DFT results

Task: estimate the LAK result for N substituting for O in KRhO2 in R-3m (12.5% N).
Answer: net spin moment of the cell 1 μB and largest spin moment on one atom 0.323 μB

Q: What does DFT-r2SCAN give for a neutral vanadium-on-iridium antisite in TiV₂Ir in #131 (32-atom host supercell)?
A: The density of states within about 0.4 eV of the Fermi level is 0.855 states/eV per atom.

Q: What does DFT-r2SCAN give for a neutral Zr vacancy (14-fold site) in Zr5AgSn3 in P63/mcm (36-atom cell)?
A: The mean outward shift of the defect site's first shell of neighbours is -0.012 Å and the largest shift of a host atom is 0.093 Å.

Task: estimate the DFT-HSE06 result for Tl substituting for Cd (site 3 of 4) in MgCd4ZnTe6 in P3m1 (1 in 12).
Answer: calculated gap between filled and empty levels 0.202 eV and largest spin moment on one atom 0.182 μB